An O atom (bonded to 3 In and 1 Ga; 2.88 Å from the defect) at interstitial H (charge -1; as a hydroxyl; nearest metals Ga at 2.5 Å, In at 2.6 Å, In at 2.7 Å, In at 3.0 Å and In at 3.2 Å) in a-In–Ga–Zn–O with cation ratio In:Ga:Zn = 2:3:1 was studied in HSE06 on r²SCAN geometries (remark: such values missed their lab check; a learned potential made the glass; it may ionize in a larger cell; metals trap two of the electrons, and in HSE06 such forms are almost never as stable as charge +1), where its ¹⁷O quadrupolar coupling constant C_Q equals -2.85 MHz.

oxygen interstitial near the heterointerface of an amorphous Al2O3 film on amorphous In3GaZn2O8 (2.4 Å into the amorphous In3GaZn2O8 from interface 1, bonded to 2 Ga + 1 O at charge +2, bonded to 2 Ga + 1 Zn at charge -2) was studied in HSE06 hybrid DFT (remark: one site in one model; the glass itself may hold the carrier; the defect moves or rebonds away from this site; not converged with the cell's size; this method missed its lab check), where its trap energy ET − EV for the +2/+1 transition, with respect to the a-In3GaZn2O8 valence band equals 0.47 eV, its thermodynamic transition level (+2/+1), energy below the conduction band minimum of amorphous In3GaZn2O8 equals 1.79 eV, its trap energy ET − EV for the +2/+1 transition, with respect to the a-Al2O3 valence band equals 0.32 eV and its thermodynamic transition level (+2/+1), energy below the conduction band minimum of amorphous Al2O3 equals 5.12 eV.

Within DD-r²SCAN, Al on Zn's site next to interstitial O in InGaZnO4 (space group P2/m) (with its cations ordered, net spin 1 μB at charge 0 and 0 μB at charge -1) (remark: one charge is never the lowest (negative U)) is found to have a (0/-) defect level above the top of the valence band of 2.40 eV and a (0/-) defect level below the bottom of the conduction band of 1.69 eV.

Within transition-state theory on rev-vdW-DF2//r²SCAN+rVV10, the reaction O-La(C5H5)2* + H2O → O-La(C5H5)(OH)* + CpH (co-reactant's ligand exchange; following O-H* + LaCp3 → O-La(C5H5)2* + CpH; the grafted La is bonded to two O and two OH of the surface) on hydroxylated α-cristobalite SiO2(101) (single silanols, 4.9 OH/nm²) (1.63 nm² cell) (remark: r2SCAN+rVV10 missed its lab check on barriers; a lower path may exist) is found to have a base-10 log of the elementary-step rate constant, in s⁻¹, from the adsorbed initial state at 300 °C of 6.7 and a base-10 log of the elementary-step rate constant, in s⁻¹, from the adsorbed initial state at 400 °C of 7.8.

Within DD-PBE0 on HSE06 geometries, N_O-Cl_O in alpha-Al2O3 (space group R-3c) (charge +1, spin 1/2, about C1 symmetry, nucleus: Cl with 4 Al at 2.15 to 2.32 Å, part of the defect, 2.61 Å from the atom with the most spin) (remark: the isotropic part lacks core polarization) is found to have an isotropic hyperfine parameter A_iso of chlorine-35 of 36.5 MHz and an A_aniso(³⁵Cl) (A∥ = A_iso + 2A_aniso) of 9.89 MHz.

Within r²SCAN+rVV10, the reaction SiHCl3(g) + H* → SiHCl2* + HCl(g) (exchange with a surface group; the molecule's Si atom gives one of its own H atoms to the leaving group, and takes the surface's) at a surface Sn atom next to Ge on H-passivated Ge(001)-(2×1) (2.56 nm² cell) is found to have a Si-Sn bond length of the newly formed bond in the product of 2.58 Å and a Si-H bond length of the newly formed bond in the product of 1.48 Å.

Within HSE06 hybrid DFT, interstitial H near the interface of SiO2 on the polar faces of GaN (1.8 Å into the amorphous SiO2 from interface 1, the Ga face, (0001), of GaN against SiO2, bonded to 1 O at charge +1, bonded to 1 Si at charge -1) (remark: one site in one model) is found to have a total spin magnetic moment (q = -1) of 0.00 Bohr magnetons, a length of the shortest bond formed by the H atom, with Si, charge state -1 of 1.456 Å and an IAO partial charge on H (charge state -1) of -0.19 e.

In_3 cluster on the clean NiAl(110) surface (lowest form found, unreacted with the surface) was studied in RPBE (remark: the same calculation in r2SCAN+rVV10 missed its lab check), where its average adatom–adatom binding energy per atom of the cluster, isolated-adatom reference (positive = attractive) equals 0.03 eV, its E_detach (one atom to an isolated adatom) equals 0.06 eV and its per-atom atomisation energy of the adsorbed cluster into gas-phase atoms, leaving the clean slab equals 2.22 eV.

Within HSE06 at r²SCAN's lattice, Y_Zr-N_O in HfZrO4 (space group Pc) (polar orthorhombic phase, Hf and Zr in alternate (001) planes, charge +3, at a 3-fold site of O, C1 symmetry, local vibrational mode: the highest of 2, mainly a stretch of O-N) (remark: its lab check passed, but had no case like this) is found to have a harmonic wavenumber of 1225 1/cm.

gaseous SF3 (name: sulfur trifluoride) was studied in G0W0@ωB97X-D3(BJ)//ωB97X-D3(BJ) (remark: not checked against measurements), where its binding energy of occupied level 7, counted from the highest, with levels of like energy grouped equals 16.4 eV, its binding energy of occupied level 8, counted from the highest, with levels of like energy grouped equals 17.6 eV, its binding energy of occupied level 9, counted from the highest, with levels of like energy grouped equals 18.2 eV, its binding energy of occupied level 10, counted from the highest, with levels of like energy grouped equals 19.0 eV, its binding energy of occupied level 11, counted from the highest, with levels of like energy grouped equals 19.5 eV and its binding energy of occupied level 12, counted from the highest, with levels of like energy grouped equals 19.9 eV.

Within r2SCAN meta-GGA, an O atom (bonded to 4 In; 3.68 Å from the defect) at interstitial H (charge +1; as a hydroxyl; nearest metals In at 2.8 Å, Zn at 2.8 Å, In at 2.9 Å, Ga at 3.4 Å and In at 3.7 Å) in a-In–Ga–Zn–O with cation ratio In:Ga:Zn = 10:1:1 (remark: not checked against measurements; a learned potential made the glass; includes a lasting rearrangement of the glass; without the cell's charged background, about 0.2 eV higher per unit of positive charge; with the core hole its sign may differ) is found to have a ΔEB(O 1s, initial state) with respect to the pristine-film O average of -0.29 eV and an O 1s binding energy shift without final-state effects, relative to the same atom in the absence of the defect of -0.10 eV.

the initially clean (010) facet of α-phase MoO3 with HBr adsorbed to a surface density of 3.1 × 10¹⁴ molecules/cm² (1.29 nm² cell) was studied in r²SCAN+rVV10 (remark: a rebuilt layer, which a real surface needn't reach; from a provisional projection; the slab may be too thin), where its mean H-O ICOHP for added H bonded to 1 O equals -9.31 eV and its average covalent bond order ICOBI between H and O for newly added H bonded to 1 O equals 0.71.

The Cd_Si defect in zinc-blende SiGe (space group F-43m) (an ordered alloy, charge -1, spin 1/2, about Cs symmetry, nucleus: Si with 4 Ge at 2.38 to 2.41 Å, 6.24 Å from the atom with the most spin) was studied in PBEsol on HSE06 geometries (remark: sensitive to the k-mesh; the isotropic part lacks core polarization), where its isotropic part of the ²⁹Si hyperfine tensor equals -6.21 MHz and its b(²⁹Si) (A∥ = a + 2b) equals -2.79 MHz.

F_i-Zn_In in bixbyite In2O3 (in its lowest form at each charge) was studied in r2SCAN meta-GGA (remark: the supercell may bias an open shell's anisotropy; not checked against measurements), where its minimum dE_f/dε over defect orientations for biaxial tensile strain in the (001) plane, q = -1, EF at the VBM equals -55 meV/%, its biaxial strain coefficient of the defect formation energy ((001) plane, tensile positive), highest value over all orientations, charge state -1, Fermi energy at the valence-band edge equals -3 meV/%, its dE_f/dε for uniaxial stress ∥ [110] (ε > 0 in tension, q = -1, EF = E_VBM, min. over orientations) equals -66 meV/% and its maximum strain derivative of the defect formation energy over orientations, uniaxial tension along [110], charge state -1, Fermi level at the VBM equals 29 meV/%.

Within rev-vdW-DF2, Al(CH3CH(CH2)CH3)2F/Al-terminated D0₂₃-ZrAl3(110) (remark: this method missed its lab check on binding energies; some starts fell apart, so it may be short-lived) is found to have a ΔG_ads (harmonic approximation, 200 °C, 10 Pa) of -0.30 eV, a ΔG_ads (harmonic approximation, 300 °C, 10 Pa) of 0.00 eV and a ΔG_ads (harmonic approximation, 400 °C, 10 Pa) of 0.30 eV.

Within LAK with a full core hole on r²SCAN geometries, an O atom (neighbours Zn at 1.83 Å (which has 3 O), Ga at 1.86 Å (4 O), Ga at 1.91 Å (4 O); 3.4 Å from the defect) at an O vacancy (charge +2; the missing O was bonded to 2 In and 2 Zn; nearest metals Zn at 1.8 Å, In at 2.3 Å, In at 2.3 Å, Zn at 2.8 Å and Ga at 3.3 Å) in a-In–Ga–Zn–O with cation ratio In:Ga:Zn = 1:1:2 (1 eV broadening, energy scale calibrated to ZnO's measured peak) (remark: such values missed their lab check; a learned potential made the glass) is found to have a photon energy at which the O K-edge absorption cross section first reaches 0.25 Mb of 532.26 eV, a center of mass of the O K-edge XAS spectrum between 528 and 548 eV of 538.97 eV, a location of the 1st of 2 maxima in the O K-edge absorption cross-section of 537.0 eV and an O K-edge absorption peak energy (2nd of 2 peaks) of 538.9 eV.

N_C-Mg_Si in 4H-SiC (4H polytype, charge 0, spin 1/2, on the hexagonal site of C and the quasi-cubic site of Si, about C1 symmetry, nucleus: C with 3 Si at 1.82 to 1.83 Å and 1 Mg at 2.08 Å, 3.4 Å from the atom with the most spin) was studied in HSE06 hybrid DFT, where its A(¹³C) principal value (smallest in magnitude) equals 3.24 MHz, its A(¹³C) principal value (second largest in magnitude) equals 3.32 MHz, its largest-magnitude principal value of the ¹³C hyperfine tensor equals 18.2 MHz and its core contribution to A_iso(¹³C) equals -5.33 MHz.

Within r2SCAN meta-GGA, Ni substituting for Ga at an undissociated screw dislocation in GaP (space group F-43m) (Burgers vector 1/2⟨110⟩, line along ⟨110⟩, core structure: glide set, reconstructed with a double period, one defect per 15.4 Å of line) is found to have a Ni nearest-neighbour distance at the dislocation core (q = -1) of 2.22 Å, a Löwdin atomic charge of Ni at the dislocation core (defect charge state -1) of 0.61 e, a distance r from the core center, most stable site, charge state -1 of 2.6 Å and an excess Voronoi cell volume in the defect-free core at its preferred segregation site (charge state -1) of 6.3 %.

Within r²SCAN with half a core hole, an O atom (neighbours Ga at 1.86 Å (which has 4 O), Zn at 1.99 Å (4 O), Zn at 2.00 Å (4 O), Zn at 2.09 Å (4 O)) in amorphous ternary oxide containing gallium and zinc in a mole ratio of 2 to 1 (defect-free, quenched sample 1, 1 eV broadening, energy scale calibrated to ZnO's measured peak) (remark: such values missed their lab check; a learned potential made the glass) is found to have a photon energy at which the O K-edge absorption cross section first reaches 0.25 Mb of 532.76 eV, a center of mass of the O K-edge XAS spectrum between 528 and 548 eV of 538.92 eV, a location of the 1st of 3 maxima in the O K-edge absorption cross-section of 535.5 eV, an O K-edge absorption peak energy (2nd of 3 peaks) of 538.2 eV and an O K-edge XANES peak position (peak 3 of 3) of 544.5 eV.

Within HSE06 hybrid DFT, interstitial H in amorphous In-Si oxide (In:Si = 14:1) (152-atom sample no. 3) (remark: a learned potential made the glass; the activation energy is too high, to judge by measurements on In-Ga-Zn oxides) is found to have an effective long-range hopping barrier with the deepest site as energy zero, charge +1 of 1.26 eV.

Within r²SCAN+rVV10, the band of the wag of NH2 bonded to Si (2 modes per cell) at the reacting site after the step N-H* + HfCl4 → N-HfCl3* + HCl on Si(100)-(2×1) surface made up of H–Si–Si–NH2 dimers with all NH2 groups on one side of the row (1.2 nm² cell) (remark: not checked against measurements; the product may have lower forms) is found to have an infrared band strength per cell for out-of-plane polarisation of 40 km/mol.

Within r2SCAN meta-GGA, the Ce_In defect in InAl7N8 (space group Cm) (an ordered alloy) (remark: this charge state isn't settled) is found to have a Bader charge on Ce for defect charge state q = +2 of 2.03 e.

polar orthorhombic (Pca21) Hf0.5Zr0.5O2 with Lu on 6.25% of the cation sites and compensating vacancies on 1.56% of the O sites ((001) film at 0% biaxial strain, one quasi-random Hf15Zr15Lu2O63 cell, uniform polarization reversal with the polar and spacer layers swapping roles) was studied in r²SCAN+rVV10 (remark: not checked against measurements), where its transition-state energy for polarization switching, relative to the initial polar state equals 51.7 meV per formula unit, its E_reversed − E_initial (dopants fixed in place) equals 14.4 meV per formula unit and its spontaneous polarisation along c, taken as half the switched charge equals 49.3 μC/cm2.

Within r²SCAN+rVV10, antipolar orthorhombic (Pbca) Hf0.75Zr0.25O2 with Sc on 12.5% of the cation sites and compensating vacancies on 3.12% of the O sites (stress-free, one quasi-random Hf21Zr7Sc4O62 cell) is found to have an average volume per cation of 33.10 Å3.

Interstitial Zr in cubic Sc2O3 (space group Ia-3) (in the lowest form on its migration path) was studied in GGA-PBEsol (remark: not checked against measurements), where its Ω_rel for q = +4 with EF at the valence-band maximum equals 16.8 Å3 and its relaxation volume (charge state +4, electron reservoir at the CBM) equals 20.7 Å3.

Within r2SCAN meta-GGA, Pd segregated at the Σ5 (310)[001] symmetric tilt grain boundary in bcc Mo (substituting on the most compressed Mo site, one solute atom per 0.78 nm²) (remark: this method missed its lab check) is found to have a segregation energy relative to a substitutional site in bulk Mo (negative = favorable segregation) of -0.02 eV.

Ga on As's site next to Ga on As's site in zinc-blende GaAs (space group F-43m) (charge 0, spin 1, about Cs symmetry, nucleus: As with 4 Ga at 2.45 to 2.47 Å, 3.91 Å from the atom with the most spin) was studied in HSE06 hybrid DFT (remark: the ground state is unsure), where its CQ(⁷⁵As) equals 19.2 MHz, its EFG asymmetry parameter η equals 0.46, its net spin within the atom's Voronoi cell equals 0.119 electrons, its l = 0 projected spin population in the atom's PAW sphere equals 0.004 electrons, its Np↑ − Np↓ in the atom's PAW sphere equals 0.062 electrons and its d-projected spin magnetization within the atom's PAW sphere equals 0.002 electrons.

the reaction CH3CH2OH* → CH3CHOH* + H* on Ru(0001) precovered with 5.9 CH3 per nm² (1.02 nm² cell) was studied in RPBE//rev-vdW-DF2 (remark: it binds differently on the clean surface), where its change in apparent activation energy relative to the clean surface, both measured from the gas phase equals 0.67 eV.

Within RPBE ΔSCF on r²SCAN+rVV10 geometries, a surface N atom (bonded to H and 3 Ti, and to Zr of the adsorbate; 0.1 Å above the adsorbate-free surface's top heavy atom; one of 2 alike) beside the adsorbed product of the step N-H* + Zr(NMe2)4 → N-Zr(NMe2)3* + HNMe2 on TiN(111) with a complete NH monolayer at the would-be N positions (coverage 1.08 per nm²) (remark: its lab check passed, but had no case like this; an idealized termination; the product may have lower forms) is found to have a N 1s BE (vs. EF, one-point calibration to experiment) of 396.85 eV and an EB(N 1s) − EB(substrate N 1s) of -0.37 eV.

Within DD-PBE0 on HSE06 geometries, N_O-B_Si in HfSiO4 (space group I4_1/amd) (charge -1, spin 1/2, about Cs symmetry, nucleus: N with 1 B at 1.55 Å and 2 Hf at 2.18 to 2.24 Å, part of the defect and with the most spin) is found to have an isotropic hyperfine parameter A_iso of ¹⁴N of 24.6 MHz, an axial part b of the ¹⁴N hyperfine interaction (A∥ = a_iso + 2b) of 38.9 MHz, a CQ(¹⁴N) of 5.91 MHz and a net spin within the atom's Voronoi cell of 0.876 electrons.

Within r²SCAN+rVV10, m-phase Hf0.5Zr0.5O2 (P21/c), uncompensated V_O site fraction 3.12% (clamped to the polar phase's (111) plane at 0% biaxial strain, in its own lowest orientation, one quasi-random Hf16Zr16O62 cell) (remark: not checked against measurements; the monoclinic phase is strongly distorted) is found to have a total energy difference with respect to the Pca2_1 ferroelectric film of 53.0 meV per formula unit.

Within r2SCAN meta-GGA, N on O's site next to a vacancy of Y in cubic Y2O3 (space group Ia-3) (charge 0, C1 symmetry, local vibrational mode: the only one, mainly a stretch of O-N) is found to have a mode kinetic energy fraction on the defect N of 0.55, a squared amplitude of the normalised mass-weighted eigenvector on one O atom at a distance of 1.26 Å from the defect N of 0.45 and a displacement angle θ relative to ⟨110⟩ (defect N) of 4 °.